Calculated properties

HSE run on triclinic ordered InAl0.5Ga0.5Se3 (space group P1, triclinic), at 6 GPa finished: calculated minimum direct band gap = 2.007 eV
GW (G0W0@r2SCAN) run on orthorhombic ordered Si0.5Ge0.5 (space group Imm2, orthorhombic), (001) in-plane biaxial strain of -1.6% finished: calculated minimum direct band gap = 1.086 eV
evGW0@r2SCAN run on orthorhombic ordered In0.75Al0.25P0.5Sb0.5 (space group Pmm2, orthorhombic) finished: calculated minimum direct band gap = 0.777 eV
HSE run on MgHg3SeTe3 (space group R3m) finished: calculated minimum direct band gap = 0.425 eV